Simulation summary

Within DFT (r2SCAN), the neutral gold vacancy (VAu) (next to 8 Au and 4 Cu) in Au5Ag2Cu [C2/m, #12] (32-atom cell, chemical potentials of the pure elements) is found to have a defect formation enthalpy ΔHf of 0.58 eV. The neutral hydrogen vacancy (VH) (4-fold site) in FrNaH2 [P4/nmm, #129] (32-atom cell, chemical potentials of the pure elements) was studied in r²SCAN+rVV10, where its defect formation enthalpy ΔHf equals 1.09 eV. A neutral aluminum antisite on the zirconium site (AlZr) in Zr2PtPdAl2 [P-6m2, #187] (36-atom cell, chemical potentials of the pure elements) was studied in MS1 (remark: doubtful: it includes the strain energy of another functional's geometry), where its defect formation enthalpy ΔHf equals 0.70 eV. A neutral Nb interstitial in Mg2Nb2O7 [P-1] (44-atom cell, from the pure elements) was studied in hybrid DFT (HSE06), where its defect formation enthalpy ΔHf equals 2.30 eV.